First-principles data

- (SnO₂)₀.₆₂(ZnO)₀.₂₄(HfO₂)₀.₁₄ glass: r2SCAN+rVV10 (remark: a learned potential made the glass) 300 K min. thermal conductivity (Cahill-Pohl) 0.95 W/(m·K), Cahill–Pohl κ_min in the high-temperature limit 1.1 W/(m·K), longitudinal sound velocity 5.09 km s⁻¹, vT 2.61 km s⁻¹
- amorphous Hf75Sc20Si5 oxynitride with 50% N: r2SCAN+rVV10 (remark: a learned potential made the glass) 300 K min. thermal conductivity (Cahill-Pohl) 0.95 W/(m·K), Cahill–Pohl κ_min in the high-temperature limit 1.1 W/(m·K), longitudinal sound velocity 5.10 km s⁻¹, vT 2.66 km s⁻¹
- (Al₂O₃)₀.₆₁₃(MgO)₀.₃₈₇ glass: r2SCAN+rVV10 (remark: a learned potential made the glass) 300 K min. thermal conductivity (Cahill-Pohl) 1.4 W/(m·K), Cahill–Pohl κ_min in the high-temperature limit 1.8 W/(m·K), longitudinal sound velocity 7.72 km s⁻¹, vT 4.23 km s⁻¹
- (ZrO₂)₀.₄₃₈(HfO₂)₀.₂₆(TiO₂)₀.₂₆(Ta₂O₅)₀.₀₄₂ glass: r2SCAN+rVV10 (remark: a learned potential made the glass) 300 K min. thermal conductivity (Cahill-Pohl) 1.0 W/(m·K), Cahill–Pohl κ_min in the high-temperature limit 1.1 W/(m·K), longitudinal sound velocity 5.40 km s⁻¹, vT 2.84 km s⁻¹
- (Al₂O₃)₀.₄₃₂(HfO₂)₀.₄(La₂O₃)₀.₁₆₈ glass: r2SCAN+rVV10 (remark: a learned potential made the glass) 300 K min. thermal conductivity (Cahill-Pohl) 1.0 W/(m·K), Cahill–Pohl κ_min in the high-temperature limit 1.2 W/(m·K), longitudinal sound velocity 5.38 km s⁻¹, vT 2.92 km s⁻¹
- Sb₅₃Se₄₇ glass (at.%): r2SCAN+rVV10 (remark: a learned potential made the glass; its conductivities tend to be high) 300 K min. thermal conductivity (Cahill-Pohl) 0.27 W/(m·K), Cahill–Pohl κ_min in the high-temperature limit 0.28 W/(m·K), longitudinal sound velocity 2.35 km s⁻¹, vT 1.25 km s⁻¹
- C₈₆H₁₄ glass (density 2.165 g/cm³): r2SCAN+rVV10 (remark: a learned potential made the glass) 300 K min. thermal conductivity (Cahill-Pohl) 1.8 W/(m·K), Cahill–Pohl κ_min in the high-temperature limit 3.4 W/(m·K), longitudinal sound velocity 11.4 km s⁻¹, vT 6.56 km s⁻¹
- (ZnO)₀.₆₂₅(SnO₂)₀.₃₃₃(Al₂O₃)₀.₀₄₂ glass: r2SCAN+rVV10 (remark: a learned potential made the glass) 300 K min. thermal conductivity (Cahill-Pohl) 1.0 W/(m·K), Cahill–Pohl κ_min in the high-temperature limit 1.1 W/(m·K), longitudinal sound velocity 5.39 km s⁻¹, vT 2.73 km s⁻¹
- Ge₁₃Sb₁₇Te₅₉Se₁₁ glass (at.%): r2SCAN+rVV10 (remark: a learned potential made the glass; its conductivities tend to be high) 300 K min. thermal conductivity (Cahill-Pohl) 0.24 W/(m·K), Cahill–Pohl κ_min in the high-temperature limit 0.25 W/(m·K), longitudinal sound velocity 2.24 km s⁻¹, vT 1.20 km s⁻¹
- (Al₂O₃)₀.₄₄₉(HfO₂)₀.₅₅₁ glass: r2SCAN+rVV10 (remark: a learned potential made the glass) 300 K min. thermal conductivity (Cahill-Pohl) 1.2 W/(m·K), Cahill–Pohl κ_min in the high-temperature limit 1.4 W/(m·K), longitudinal sound velocity 5.91 km s⁻¹, vT 3.20 km s⁻¹
- Ge₄₂Te₂₀S₃₈ glass (at.%): r2SCAN+rVV10 (remark: a learned potential made the glass; its conductivities tend to be high) 300 K min. thermal conductivity (Cahill-Pohl) 0.33 W/(m·K), Cahill–Pohl κ_min in the high-temperature limit 0.34 W/(m·K), longitudinal sound velocity 2.69 km s⁻¹, vT 1.47 km s⁻¹
- SnO₂–In₂O₃–Ga₂O₃ glass (83.7 mol% SnO₂, 13.4 mol% In₂O₃, 2.9 mol% Ga₂O₃): r2SCAN+rVV10 (remark: a learned potential made the glass) 300 K min. thermal conductivity (Cahill-Pohl) 0.95 W/(m·K), Cahill–Pohl κ_min in the high-temperature limit 1.1 W/(m·K), longitudinal sound velocity 5.24 km s⁻¹, vT 2.67 km s⁻¹
- amorphous Si81H19 at 2.291 g/cm³: r2SCAN+rVV10 (remark: a learned potential made the glass) 300 K min. thermal conductivity (Cahill-Pohl) 1.1 W/(m·K), Cahill–Pohl κ_min in the high-temperature limit 1.3 W/(m·K), longitudinal sound velocity 7.40 km s⁻¹, vT 4.13 km s⁻¹
- amorphous Hf65Nb35 oxide: r2SCAN+rVV10 (remark: a learned potential made the glass) 300 K min. thermal conductivity (Cahill-Pohl) 0.93 W/(m·K), Cahill–Pohl κ_min in the high-temperature limit 1.0 W/(m·K), longitudinal sound velocity 4.90 km s⁻¹, vT 2.55 km s⁻¹
- Ge₃₁Sb₃₃S₃₆ glass (at.%): r2SCAN+rVV10 (remark: a learned potential made the glass; its conductivities tend to be high) 300 K min. thermal conductivity (Cahill-Pohl) 0.39 W/(m·K), Cahill–Pohl κ_min in the high-temperature limit 0.40 W/(m·K), longitudinal sound velocity 3.02 km s⁻¹, vT 1.68 km s⁻¹
- (SiO₂)₀.₈₈₃(Li₂O)₀.₁₁₇ glass: r2SCAN+rVV10 (remark: a learned potential made the glass) 300 K min. thermal conductivity (Cahill-Pohl) 1.0 W/(m·K), Cahill–Pohl κ_min in the high-temperature limit 1.2 W/(m·K), longitudinal sound velocity 5.54 km s⁻¹, vT 3.40 km s⁻¹
- Al₂O₃–B₂O₃ glass (71 mol% Al₂O₃, 29 mol% B₂O₃): r2SCAN+rVV10 (remark: a learned potential made the glass) 300 K min. thermal conductivity (Cahill-Pohl) 1.4 W/(m·K), Cahill–Pohl κ_min in the high-temperature limit 1.9 W/(m·K), longitudinal sound velocity 7.89 km s⁻¹, vT 4.35 km s⁻¹
- amorphous In83Sn17 oxide: r2SCAN+rVV10 (remark: a learned potential made the glass) 300 K min. thermal conductivity (Cahill-Pohl) 0.89 W/(m·K), Cahill–Pohl κ_min in the high-temperature limit 0.99 W/(m·K), longitudinal sound velocity 4.95 km s⁻¹, vT 2.48 km s⁻¹
- amorphous Ge9As5Sb5Se81: r2SCAN+rVV10 (remark: a learned potential made the glass; its conductivities tend to be high) 300 K min. thermal conductivity (Cahill-Pohl) 0.24 W/(m·K), Cahill–Pohl κ_min in the high-temperature limit 0.25 W/(m·K), longitudinal sound velocity 2.09 km s⁻¹, vT 1.11 km s⁻¹
- (ZnO)₀.₆₄₂(Ga₂O₃)₀.₂₃₅(SiO₂)₀.₁₂₃ glass: r2SCAN+rVV10 (remark: a learned potential made the glass) 300 K min. thermal conductivity (Cahill-Pohl) 0.98 W/(m·K), Cahill–Pohl κ_min in the high-temperature limit 1.1 W/(m·K), longitudinal sound velocity 5.16 km s⁻¹, vT 2.65 km s⁻¹
- (SnO₂)₀.₆₄₄(Ga₂O₃)₀.₁₃(GeO₂)₀.₂₂₆ glass: r2SCAN+rVV10 (remark: a learned potential made the glass) 300 K min. thermal conductivity (Cahill-Pohl) 0.95 W/(m·K), Cahill–Pohl κ_min in the high-temperature limit 1.1 W/(m·K), longitudinal sound velocity 5.17 km s⁻¹, vT 2.67 km s⁻¹
- Al₀.₅₈Hf₀.₂₇Si₀.₁₅O₀.₆₈N₀.₆₈ glass: r2SCAN+rVV10 (remark: a learned potential made the glass) 300 K min. thermal conductivity (Cahill-Pohl) 1.2 W/(m·K), Cahill–Pohl κ_min in the high-temperature limit 1.5 W/(m·K), longitudinal sound velocity 6.50 km s⁻¹, vT 3.58 km s⁻¹
- 30Li₂O·70GeO₂ glass: r2SCAN+rVV10 (remark: a learned potential made the glass) 300 K min. thermal conductivity (Cahill-Pohl) 0.96 W/(m·K), Cahill–Pohl κ_min in the high-temperature limit 1.1 W/(m·K), longitudinal sound velocity 4.83 km s⁻¹, vT 2.65 km s⁻¹
- P₅Te₅₂Se₄₃ glass (at.%): r2SCAN+rVV10 (remark: a learned potential made the glass; its conductivities tend to be high) 300 K min. thermal conductivity (Cahill-Pohl) 0.23 W/(m·K), Cahill–Pohl κ_min in the high-temperature limit 0.24 W/(m·K), longitudinal sound velocity 2.14 km s⁻¹, vT 1.13 km s⁻¹
- P₁₁Se₈₉ glass (at.%): r2SCAN+rVV10 (remark: a learned potential made the glass; its conductivities tend to be high) 300 K min. thermal conductivity (Cahill-Pohl) 0.24 W/(m·K), Cahill–Pohl κ_min in the high-temperature limit 0.24 W/(m·K), longitudinal sound velocity 2.06 km s⁻¹, vT 1.10 km s⁻¹
- (TiO₂)₀.₅₉(PbO)₀.₄₁ glass: r2SCAN+rVV10 (remark: a learned potential made the glass) 300 K min. thermal conductivity (Cahill-Pohl) 0.67 W/(m·K), Cahill–Pohl κ_min in the high-temperature limit 0.70 W/(m·K), longitudinal sound velocity 3.71 km s⁻¹, vT 1.91 km s⁻¹
- amorphous Al50Si30Y20 oxide: r2SCAN+rVV10 (remark: a learned potential made the glass) 300 K min. thermal conductivity (Cahill-Pohl) 1.1 W/(m·K), Cahill–Pohl κ_min in the high-temperature limit 1.4 W/(m·K), longitudinal sound velocity 6.28 km s⁻¹, vT 3.46 km s⁻¹
- Hf₀.₅₈La₀.₂₃Si₀.₁₄Al₀.₀₅O₀.₇₄N₀.₇₄ glass: r2SCAN+rVV10 (remark: a learned potential made the glass) 300 K min. thermal conductivity (Cahill-Pohl) 0.87 W/(m·K), Cahill–Pohl κ_min in the high-temperature limit 0.97 W/(m·K), longitudinal sound velocity 4.86 km s⁻¹, vT 2.56 km s⁻¹
- As₂₉Te₅₆Se₁₅ glass (at.%): r2SCAN+rVV10 (remark: a learned potential made the glass; its conductivities tend to be high) 300 K min. thermal conductivity (Cahill-Pohl) 0.24 W/(m·K), Cahill–Pohl κ_min in the high-temperature limit 0.24 W/(m·K), longitudinal sound velocity 2.16 km s⁻¹, vT 1.17 km s⁻¹
- (ZrO₂)₀.₈₀₂(La₂O₃)₀.₁₅(Ta₂O₅)₀.₀₄₈ glass: r2SCAN+rVV10 (remark: a learned potential made the glass) 300 K min. thermal conductivity (Cahill-Pohl) 0.95 W/(m·K), Cahill–Pohl κ_min in the high-temperature limit 1.1 W/(m·K), longitudinal sound velocity 5.35 km s⁻¹, vT 2.80 km s⁻¹
- In₂O₃–ZnO glass (81.8 mol% In₂O₃, 18.2 mol% ZnO): r2SCAN+rVV10 (remark: a learned potential made the glass) 300 K min. thermal conductivity (Cahill-Pohl) 0.82 W/(m·K), Cahill–Pohl κ_min in the high-temperature limit 0.90 W/(m·K), longitudinal sound velocity 4.58 km s⁻¹, vT 2.29 km s⁻¹
- amorphous Ti0.57La0.31Al0.12Ox: r2SCAN+rVV10 (remark: a learned potential made the glass) 300 K min. thermal conductivity (Cahill-Pohl) 1.0 W/(m·K), Cahill–Pohl κ_min in the high-temperature limit 1.1 W/(m·K), longitudinal sound velocity 5.62 km s⁻¹, vT 2.85 km s⁻¹